Calculated properties

| compound | symmetry | system | method | E_surf [J/m²] |
|---|---|---|---|---|
| triclinic NiV₉O₁₅ | P-1, No. 2 | (10-1)-oriented surface | r²SCAN | 1.37 |
| Sc3SnC | Pm-3m | (110) surface | PBEsol | 1.87 |
| monoclinic Cs₂Sb₃Te₆ | C2/m, No. 12 | (10-1)-oriented surface | r2SCAN+rVV10 | 0.24 |
| triclinic scandium metaphosphate | P-1, No. 2 | (10-2)-oriented surface | r²SCAN | 0.71 |
| antifluorite dicalcium germanide | - | (331)-oriented surface | r2SCAN+rVV10 | 0.80 |
| cubic Na₃AsSe₃ | P2₁3, No. 198 | (111)-oriented surface | r²SCAN | 0.33 |
| cubic OsIrAl₂ | Fm-3m, No. 225 | (110)-oriented surface | r²SCAN | 2.65 |
| orthorhombic barium metaniobate | Pbam, No. 55 | (110)-oriented surface | r²SCAN | 0.90 |
| orthorhombic CaCo₃Si₂ | Imma, No. 74 | (010)-oriented surface | r²SCAN | 1.91 |
| cubic ordered Ga₀.₂₅Al₀.₇₅P | P-43m, No. 215 | (100)-oriented surface | r²SCAN | 1.36 |
| SrAu2Zn9 | I41/amd | (211) surface | r²SCAN | 1.09 |
| orthorhombic ordered Mg₀.₇₅Zn₀.₂₅Te | Pmn2₁, No. 31 | (230)-oriented surface | r²SCAN | 0.32 |
| orthorhombic dicalcium aluminate | Ima2, No. 46 | (211)-oriented surface | r2SCAN+rVV10 | 1.78 |
| cubic ordered V₃Ge₀.₅Si₀.₅ | Pm-3, No. 200 | (211)-oriented surface | r²SCAN | 2.37 |
| cubic In₃₂BP₃₁ | P-43m, No. 215 | (211)-oriented surface | r2SCAN+rVV10 | 0.99 |
| delafossite copper indium oxide | - | (01-12)-oriented surface | r²SCAN | 0.80 |